{"formula": "TbZnSn2", "sg": "P4/nmm, No. 129", "xc": "r2SCAN", "ratio of the second-largest to the largest principal plasma energy": 1, "flat-surface solar absorptance [%]": 39, "luminous transmittance in daylight (200 nm film) [%]": 0.00, "plasmonic quality factor −ε1/ε2 at 555 nm": 0.00, "reflectance at 555 nm [%]": 55, "difference in %R between polarizations (λ = 555 nm) [points]": 5}
{"formula": "SmAuSn", "sg": "P63mc, No. 186", "xc": "r2SCAN", "remark": "only rough, in a semimetal", "ratio of the second-largest to the largest principal plasma energy": 1}
{"formula": "GaNb4Se8", "sg": "F-43m", "xc": "r2SCAN", "ratio of the second-largest to the largest principal plasma energy": 1, "flat-surface solar absorptance [%]": 66, "luminous transmittance in daylight (10 nm film) [%]": 47, "plasmonic quality factor −ε1/ε2 at 633 nm": 0.00, "reflectance at 633 nm [%]": 35, "difference in %R between polarizations (λ = 633 nm) [points]": 0}
{"formula": "Ti10HgPbSb4", "sg": "I422, No. 97", "xc": "r2SCAN", "ratio of the second-largest to the largest principal plasma energy": 0.39, "flat-surface solar absorptance [%]": 48, "luminous transmittance in daylight (200 nm film) [%]": 0.00, "plasmonic quality factor −ε1/ε2 at 555 nm": 0.00, "reflectance at 555 nm [%]": 42, "difference in %R between polarizations (λ = 555 nm) [points]": 0}
{"formula": "Y6AlSi2", "sg": "Immm, No. 71", "xc": "r2SCAN", "ratio of the second-largest to the largest principal plasma energy": 1, "flat-surface solar absorptance [%]": 48, "luminous transmittance in daylight (10 nm film) [%]": 27, "plasmonic quality factor −ε1/ε2 at 633 nm": 0.00, "reflectance at 633 nm [%]": 51, "difference in %R between polarizations (λ = 633 nm) [points]": 11}
{"formula": "CoSnSi", "sg": "F-43m, No. 216", "xc": "r2SCAN", "ratio of the second-largest to the largest principal plasma energy": 1, "flat-surface solar absorptance [%]": 48, "luminous transmittance in daylight (200 nm film) [%]": 0.00, "plasmonic quality factor −ε1/ε2 at 555 nm": 0.00, "reflectance at 555 nm [%]": 43, "difference in %R between polarizations (λ = 555 nm) [points]": 0}
{"formula": "V3Te", "sg": "Pm-3n", "xc": "r2SCAN", "ratio of the second-largest to the largest principal plasma energy": 1, "flat-surface solar absorptance [%]": 37, "luminous transmittance in daylight (10 nm film) [%]": 12, "plasmonic quality factor −ε1/ε2 at 633 nm": 0.058, "reflectance at 633 nm [%]": 66, "difference in %R between polarizations (λ = 633 nm) [points]": 0}
{"formula": "Pt2MnSi", "sg": "Pmmm", "xc": "r2SCAN", "ratio of the second-largest to the largest principal plasma energy": 0.66, "flat-surface solar absorptance [%]": 41, "luminous transmittance in daylight (10 nm film) [%]": 27, "plasmonic quality factor −ε1/ε2 at 633 nm": 0.28, "reflectance at 633 nm [%]": 57, "difference in %R between polarizations (λ = 633 nm) [points]": 15}
{"formula": "Cu2SnTe3", "sg": "Imm2, No. 44", "xc": "r2SCAN", "remark": "only rough, in a semimetal", "ratio of the second-largest to the largest principal plasma energy": 0.78}
{"formula": "Y3Ni2Cu9", "sg": "Immm, No. 71", "xc": "r2SCAN", "ratio of the second-largest to the largest principal plasma energy": 0.73, "flat-surface solar absorptance [%]": 34, "luminous transmittance in daylight (200 nm film) [%]": 0.00, "plasmonic quality factor −ε1/ε2 at 555 nm": 0.43, "reflectance at 555 nm [%]": 58, "difference in %R between polarizations (λ = 555 nm) [points]": 7}
{"formula": "Sc5GeTe4", "sg": "I4/m, No. 87", "xc": "r2SCAN+rVV10", "ratio of the second-largest to the largest principal plasma energy": 0.77, "flat-surface solar absorptance [%]": 61, "luminous transmittance in daylight (200 nm film) [%]": 0.00, "plasmonic quality factor −ε1/ε2 at 555 nm": 0.00, "reflectance at 555 nm [%]": 34, "difference in %R between polarizations (λ = 555 nm) [points]": 4}
{"formula": "Cu2ZrTe3", "sg": "C2/m, No. 12", "case": "wavelength: 633, thickness: 10", "xc": "PBEsol", "remark": "only rough, in a semimetal", "ratio of the second-largest to the largest principal plasma energy": 0.35}
{"formula": "Pd9Te4", "sg": "P21/c, No. 14", "xc": "r2SCAN", "ratio of the second-largest to the largest principal plasma energy": 0.83, "flat-surface solar absorptance [%]": 40, "luminous transmittance in daylight (10 nm film) [%]": 31, "plasmonic quality factor −ε1/ε2 at 633 nm": 0.34, "reflectance at 633 nm [%]": 58, "difference in %R between polarizations (λ = 633 nm) [points]": 5}
{"formula": "HfBi", "sg": "Cmcm, No. 63", "xc": "r2SCAN", "ratio of the second-largest to the largest principal plasma energy": 1, "flat-surface solar absorptance [%]": 48, "luminous transmittance in daylight (10 nm film) [%]": 21, "plasmonic quality factor −ε1/ε2 at 633 nm": 0.00, "reflectance at 633 nm [%]": 52, "difference in %R between polarizations (λ = 633 nm) [points]": 5}
{"formula": "ScPtIn", "sg": "P-62m", "xc": "r2SCAN", "ratio of the second-largest to the largest principal plasma energy": 0.62, "flat-surface solar absorptance [%]": 46, "luminous transmittance in daylight (10 nm film) [%]": 22, "plasmonic quality factor −ε1/ε2 at 633 nm": 0.00, "reflectance at 633 nm [%]": 55, "difference in %R between polarizations (λ = 633 nm) [points]": 4}
{"formula": "LaGeBi", "sg": "Cmcm, No. 63", "xc": "r2SCAN", "ratio of the second-largest to the largest principal plasma energy": 0.88, "flat-surface solar absorptance [%]": 42, "luminous transmittance in daylight (10 nm film) [%]": 31, "plasmonic quality factor −ε1/ε2 at 633 nm": 0.00, "reflectance at 633 nm [%]": 50, "difference in %R between polarizations (λ = 633 nm) [points]": 9}
{"formula": "CaLaNi2", "sg": "Amm2", "xc": "r2SCAN", "ratio of the second-largest to the largest principal plasma energy": 0.95, "flat-surface solar absorptance [%]": 43, "luminous transmittance in daylight (10 nm film) [%]": 25, "plasmonic quality factor −ε1/ε2 at 633 nm": 0.00, "reflectance at 633 nm [%]": 53, "difference in %R between polarizations (λ = 633 nm) [points]": 10}
{"formula": "ScIrGe", "sg": "Pnma, No. 62", "xc": "r2SCAN", "ratio of the second-largest to the largest principal plasma energy": 0.91, "flat-surface solar absorptance [%]": 52, "luminous transmittance in daylight (10 nm film) [%]": 25, "plasmonic quality factor −ε1/ε2 at 633 nm": 0.00, "reflectance at 633 nm [%]": 47, "difference in %R between polarizations (λ = 633 nm) [points]": 5}
{"formula": "Hg8In", "sg": "I4/mmm, No. 139", "xc": "r2SCAN", "ratio of the second-largest to the largest principal plasma energy": 0.98, "flat-surface solar absorptance [%]": 31, "plasmonic quality factor −ε1/ε2 at 1550 nm": 4.55, "reflectance at 1550 nm [%]": 95, "difference in %R between polarizations (λ = 1550 nm) [points]": 1}
{"formula": "Ni", "sg": "Fm-3m", "xc": "r2SCAN", "ratio of the second-largest to the largest principal plasma energy": 1, "flat-surface solar absorptance [%]": 26, "luminous transmittance in daylight (10 nm film) [%]": 17, "plasmonic quality factor −ε1/ε2 at 633 nm": 0.58, "reflectance at 633 nm [%]": 68, "difference in %R between polarizations (λ = 633 nm) [points]": 0}
{"formula": "NdCu2Si2", "sg": "I4/mmm, No. 139", "xc": "r2SCAN", "ratio of the second-largest to the largest principal plasma energy": 0.97, "flat-surface solar absorptance [%]": 46, "luminous transmittance in daylight (10 nm film) [%]": 27, "plasmonic quality factor −ε1/ε2 at 633 nm": 0.00, "reflectance at 633 nm [%]": 53, "difference in %R between polarizations (λ = 633 nm) [points]": 0}
{"formula": "MgRh6As4", "sg": "P-6m2, No. 187", "xc": "r2SCAN", "ratio of the second-largest to the largest principal plasma energy": 0.95, "flat-surface solar absorptance [%]": 48, "luminous transmittance in daylight (10 nm film) [%]": 25, "plasmonic quality factor −ε1/ε2 at 633 nm": 0.00, "reflectance at 633 nm [%]": 47, "difference in %R between polarizations (λ = 633 nm) [points]": 3}
{"formula": "Mn3Pd7", "sg": "Cmmm, No. 65", "xc": "r2SCAN+rVV10", "ratio of the second-largest to the largest principal plasma energy": 0.93, "flat-surface solar absorptance [%]": 37, "luminous transmittance in daylight (10 nm film) [%]": 18, "plasmonic quality factor −ε1/ε2 at 633 nm": 0.04, "reflectance at 633 nm [%]": 58, "difference in %R between polarizations (λ = 633 nm) [points]": 3}
{"formula": "La8Ge5Te", "sg": "I-4, No. 82", "xc": "r2SCAN", "ratio of the second-largest to the largest principal plasma energy": 0.79, "flat-surface solar absorptance [%]": 54, "luminous transmittance in daylight (10 nm film) [%]": 32, "plasmonic quality factor −ε1/ε2 at 633 nm": 0.00, "reflectance at 633 nm [%]": 43, "difference in %R between polarizations (λ = 633 nm) [points]": 1}